crystal; symmetry; method; remark; formation energy [eV/atom]; experiment
GaAl2P3; P3m1; LDA; -; -0.54; -
InPd2Sb; P-6m2; PET-MAD-S 1.6 (machine-learned potential); -; -0.49; -
ordered AlP0.25As0.75; R3m; r2SCAN+rVV10; doubtful: it includes the strain energy of another functional's geometry; -0.63; -
CsRb2I3; P-3m1; PBEsol; -; -1.64; -
CaCu5-type LaCu5; -; PBEsol; -; -0.13; formation enthalpy = -75.7 kJ/mol (298 K)
InAuPtSn; P3m1; PBE; -; -0.38; -
ordered InSb0.75As0.25; P-43m; PBEsol; -; -0.09; -
Mg2FeH6; Fm-3m; WC; doubtful: it includes the strain energy of another functional's geometry; -0.37; formation enthalpy = -232.2 kJ/mol
AuSn3; Pm-3m; PBE; -; 0.04; -
HfTiNbN3; I4mm; PET-MAD-S 1.6 (machine-learned potential); -; -1.70; -
BP; P6_3/mmc; r2SCAN; -; 0.87; BP (phase not stated): formation enthalpy = -27.6 kcal/mol (298 K, crystalline, fluorine bomb calorimetry)
Pb2MoWO8; I-4; PBEsol; -; -1.92; -
Y2ScInN4; R-3m; PET-OMat-S (machine-learned potential); -; -1.30; -
rock-salt BaO; Fm-3m; PBEsol; -; -2.64; formation enthalpy = -133.4 kcal/mol (rock-salt, 298 K)
ZnSiN2; P3m1; PET-OMAD-S (machine-learned potential); -; -0.62; -
YNi2B2C; I4/mmm; PBEsol; -; -0.56; -
Hf2MoTiN4; I4/mmm; optB86b-vdW; doubtful: it includes the strain energy of another functional's geometry; -1.56; -
RuCu; P-6m2; PBEsol; -; 0.34; -
TiNbC; R3m; AM05; doubtful: it includes the strain energy of another functional's geometry; -0.58; -
WTiN; R3m; SevenNet-l3i5 (machine-learned potential); -; -0.72; -
ordered Hf0.75Ti0.25N; P4/mmm; r2SCAN; doubtful: it includes the strain energy of another functional's geometry; -1.97; -
TiMo2; I4/mmm; PET-MAD-S 1.6 (machine-learned potential); -; -0.18; -
LuTiRu2; Fm-3m; PET-OMAD-S (machine-learned potential); -; -0.48; -
NbTa2C3; P-3m1; PET-OMat-S (machine-learned potential); -; -0.60; -